Computed values

a-HfO$_2$ with a surface OH coverage of 6.7 per nm², reaction [C6H4N3]* + HfCp(NMe2)3 → NMe2* + [C6H4N3]Hf(C5H5)(NMe2)2* (HfCp(NMe2)3 = (cyclopentadienyl)tris(dimethylamido)hafnium) at a full inhibitor layer of benzotriazole (bound by benzotriazole + OH* → C6H4N3* + H2O; 4.2 per nm²), 1.19 nm² cell
functional: HSE06-D3(BJ)//r2SCAN+rVV10
remark: not checked against measurements; a higher saddle may lie on the way; from a constrained structure, not a true saddle; one patch of a glass that a learned potential made
saddle-point energy relative to the isolated reactants: 2.13 eV
activation barrier relative to the adsorbed state: 3.09 eV